Simulation summary

formula, symmetry, case, method, remark, result
monoclinic ZrO2, P21/c, "vacancy of O next to interstitial H, charge -2, spin 1/2, on the O site with 4 Zr at a mean 2.21 Å, about C1 symmetry, nucleus: O with 4 Zr at 2.10 to 2.31 Å and 1 H at 2.27 Å, 4.05 Å from the atom with the most spin", r²SCAN on HSE06 geometries, "the sign means little, as η is near 1", eQV_zz/h at the ¹⁷O nucleus -0.77 MHz
hafnon (HfO4Si), -, "antisite silicon on the hafnium sublattice, charge -1, spin 1/2, about C1 symmetry, nucleus: O with 2 Si at 1.66 to 1.74 Å and 1 Hf at 2.29 Å, 1.74 Å from the atom with the most spin", r²SCAN on HSE06 geometries, -, eQV_zz/h at the ¹⁷O nucleus -4.83 MHz; N↑ − N↓ in the atom's Voronoi cell 0.046 electrons
wurtzite OZn, P63mc, "substitutional selenium on the oxygen site, charge +1, spin 1/2, about C1 symmetry, nucleus: O with 4 Zn at 1.92 to 2.00 Å, 3.28 Å from the atom with the most spin", DD-PBE0 on HSE06 geometries, -, eQV_zz/h at the ¹⁷O nucleus -1.18 MHz; N↑ − N↓ in the atom's Voronoi cell 0.038 electrons
α-quartz SiO2, P3221, "Sn on Si's site next to interstitial H, charge 0, spin 1/2, about C1 symmetry, nucleus: O with 2 Si at 1.62 Å, 3.4 Å from the atom with the most spin", r²SCAN on HSE06 geometries, -, eQV_zz/h at the ¹⁷O nucleus -5.09 MHz; N↑ − N↓ in the atom's Voronoi cell 0.019 electrons